{"formula": "SrCa₂Zn₂", "sg": "Cmmm", "xc": "hybrid DFT (HSE06)", "ΔHf [eV atom⁻¹]": -0.16}
{"formula": "ZnAgVO4", "sg": "I-4", "xc": "DFT-PBEsol", "elastic tensor component C33 [GPa]": 53.95, "elastic tensor component C44 [GPa]": 15.49, "Poisson's ratio (Voigt–Reuss–Hill average)": 0.366, "polycrystalline longitudinal sound velocity [km/s]": 3.929, "transverse wave speed cT in a polycrystalline solid [km/s]": 1.806, "θD from the mean sound velocity [K]": 246.3}
{"formula": "ScIn₂N₃", "sg": "P3̄m1", "xc": "DFT (r2SCAN)", "wavenumber of the lowest-lying optical phonon at the Brillouin zone centre (negative if imaginary) [cm⁻¹]": 110.0, "mean κ_lat (T = 300 K) [W m-1 K-1]": 12.11, "300 K lattice thermal conductivity (LTC) transverse to the c axis [W m-1 K-1]": 12.69, "κph ∥ c at 300 K [W m-1 K-1]": 10.96, "mean κ_lat of the monoisotopic crystal at T = 300 K [W m-1 K-1]": 12.12}
{"formula": "LuCu₄In", "sg": "F4̄3m", "xc": "DFT (LDA)", "density of states within about 0.2 eV of the Fermi energy [states/eV per atom]": 0.105}
{"formula": "SrRu₂GeAs", "sg": "I4mm", "case": "+1% biaxial strain parallel to (001)", "xc": "hybrid DFT (HSE06)", "wavenumber of the lowest-lying optical phonon at the Brillouin zone centre (negative if imaginary) [cm⁻¹]": 116.0}
{"formula": "AlNiCu", "sg": "P4mm", "xc": "DFT (r2SCAN)", "volumetric mass density [g/cm^3]": 6.939, "mean nearest-neighbour distance [Å]": 2.459, "lattice constant a [Å]": 2.940, "c-axis lattice parameter [Å]": 8.261, "avg. NN distance at the Al site (12 neighbors) [Å]": 2.628}
{"formula": "Ru₅Ni", "sg": "P4/mmm", "case": "fixed Fe₅Ni cell", "xc": "hybrid DFT (HSE06)", "density of states within about 0.2 eV of the Fermi energy [states/eV per atom]": 0.802}
{"formula": "RbTlInNbTe₄", "sg": "I222", "case": "fixed CsTlInNbTe₄ cell", "xc": "DFT-PBEsol", "remark": "without LO-TO splitting", "ω_max(Γ) [cm⁻¹]": 267}